DFT results

Formula & Case & Theory & Remark & Result \\
\hline
orthorhombic Hf0.5Zr0.5O2(100) on amorphous Al2O3 & O atom (bonded to 3 Al at 1.77 to 1.85 Å; 2.7 Å from the defect's centre; 2.4 Å into the amorphous Al2O3 from the interface) at an O vacancy (charge -1; spin moment 1 μB; at the interface) in a stack & PBEsol ΔSCF on HSE06 geometries & atoms' shifts narrowly missed their lab check; one small model of the interface; the alloy is an ordered stand-in; includes this model's interface dipole & initial-state component of the O 1s BE shift with respect to the mean line in undefected orthorhombic Hf$_{0.5}$Zr$_{0.5}$O$_2$ -0.60 eV; final-state contribution to the O 1s core-level shift relative to the average line inside defect-free orthorhombic Hf$_{0.5}$Zr$_{0.5}$O$_2$ 0.79 eV \\
Ge(100)-(2×1) with two H atoms per dimer, one at each end & O atom (in O2; bonded to O, and to Ge of the surface; one of 2 alike) of reacted O2 (inserted into a surface Ge-Ge bond), adsorption density 0.78 nm⁻² & r2SCAN ΔSCF on r2SCAN+rVV10 geometries & not checked against measurements; other products may be lower & initial-state part of BE(O 1s) − BE(1s of O bonded to 2 H in H$_2$O gas) 1.00 eV \\
a-HfO$_2$ on monolayer WSe$_2$ & O atom (bonded to 3 Hf at 1.98 to 2.18 Å; 5.1 Å from the defect's centre; 3.3 Å into the amorphous HfO2 from the interface) at a Se vacancy with added 2 F (charge -1; spin moment 1 μB; 1.3 Å into the monolayer WSe2 from the interface) in a stack & PBEsol ΔSCF on HSE06+D3(BJ) geometries & atoms' shifts narrowly missed their lab check; one small model of the interface & initial-state contribution to the O 1s core-level shift relative to the mean line position inside defect-free amorphous HfO$_2$ -0.21 eV; final-state contribution to the O 1s core-level shift relative to the mean line inside defect-free amorphous HfO$_2$ 0.08 eV \\
monoclinic HfO$_2$(001) after amination, with bridge-bonded NH$_2$ at 3.8 nm⁻² and bridge-bonded OH at 3.8 nm⁻² & O atom (in HO2; bonded to H and O; donating an H bond to O) of reacted O3 (split into HO2 (with H from the slab, on Hf) and H2NO (with NH2 from the slab, with no bond to the surface)), adsorption density 0.95 nm⁻² & r2SCAN ΔSCF on r2SCAN+rVV10 geometries & its lab check passed, but had no case like this; the surface is metastable, as it has a lower form; other products may be lower & initial-state contribution to the O 1s core-level shift relative to the substrate peak 1.80 eV \\
Si4O5N2 on Si(001) & O atom (bonded to 2 Si at 1.62 to 1.65 Å with an angle of 168°; 4.4 Å from the defect's centre; 0.5 Å into the amorphous Si4O5N2 from the interface) at an O vacancy with added H (charge 0; spin moment 1 μB; 0.3 Å into the amorphous Si4O5N2 from the interface) in a stack & PBEsol ΔSCF on HSE06 geometries & atoms' shifts narrowly missed their lab check; one small model of the interface & initial-state component of the O 1s CLS vs. the same atom in the defect-free cell -0.02 eV; final-state relaxation contribution to the O 1s BE shift vs. the same atom with no defect 0.00 eV \\
pristine Cu$_2$O (111) facet & O atom (bonded to C; one of 5 alike) of intact adsorbed Mo(CO)6, adsorption density 0.81 nm⁻² & r2SCAN ΔSCF on r2SCAN+rVV10 geometries & not checked against measurements; another termination may be more stable; the surface is metastable, as it has a lower form; partly dissociated, with a bond stretched by over 18%; includes a rearrangement of the slab; a bond of the surface opens & initial-state part of the O 1s shift (relative to O bonded to C in gaseous hexacarbonylmolybdenum) 0.22 eV \\
bare GaN(10-10) & O atom (in O4Ru; bonded to Ru, and to N of the surface) of reacted RuO4 (split into O3Ru (on Ga and N) and O (on Ga)), coverage 1.01 per nm² & r2SCAN ΔSCF on r2SCAN+rVV10 geometries & not checked against measurements; other products may be lower & O 1s CLS in the initial-state approximation, relative to O bonded to Ru in isolated RuO$_4$ molecules 0.20 eV \\
α-cristobalite SiO$_2$(101) surface with 4.9 single silanol groups per nm² & O atom (in C2H7O3Si; bonded to H and O; accepting an H bond from O, donating an H bond to O) of the adsorbed product of the step O-SiHMe2* + O3 → O-SiMe2(OOOH)* (earlier: SiH2Me2 binds at O-H and loses H as H2), adsorption density 0.61 nm⁻² & r2SCAN ΔSCF on r2SCAN+rVV10 geometries & not checked against measurements; the product may have lower forms & initial-state component of the O 1s binding-energy shift with respect to O bonded to one other O in the free O$_3$ molecule -1.10 eV \\